the aqueous oxidation of the Si-Sb bond of SiH2(OH)-SbH2 (a cluster model of antimony-doped silicon) by peracetic acid, 3 further explicit waters, etchant at 1 mol/L, multistep oxidation; ωB97M-V/SMD//B3LYP-D4 (remark: this method missed its lab check); electronic energy ΔE of transition state 1 (hydrogen transfer and Si–O bond formation) referenced to the free reactants: 24.7 kJ mol⁻¹; electronic energy ΔE of the addition intermediate referenced to the free reactants: 21.7 kJ mol⁻¹; electronic energy of the second transition state relative to the separated reactants (Sb-O forms, Si-Sb breaks, O-O breaks and 2 H transfers): 32.7 kJ/mol
cleavage of the Sn–O bond by aqueous F⁻ in the Sn(OH)₃-OSn(OH)₃ cluster model of SnO₂, extra explicit waters: 6, etchant: 1 M, path: new group binds to the metal first; ωB97M-V/SMD//B3LYP-D4 (remark: this method missed its lab check; includes the metal's uptake of water; the metal may hold too few waters; forms with a further bridge, which can be much lower, were left out); electronic energy change from the separated reactants to the first transition state (forming the Sn-F bond): -156.9 kJ mol⁻¹; Eel(intermediate) − Eel(separated reactants) with the bond intact and a new non-H2O ligand on the metal: -230.0 kJ mol⁻¹; electronic energy of the post-reaction complex with respect to the separated reactants: -199.6 kJ mol⁻¹
the aqueous cleavage of the Ge-N bond of GeF3-NHGe(OH)3 (a cluster model of the oxidised surface of a nitride of Ge) by H3PO4, 3 further explicit waters, etchant at 1 mol/L, associative path; ωB97M-V/SMD//B3LYP-D4 (remark: this method missed its lab check; no saddle was found, so a constrained structure stands in for it); electronic energy ΔE of transition state 1 (hydrogen transfer and Ge–O bond formation) referenced to the free reactants: -50.0 kJ mol⁻¹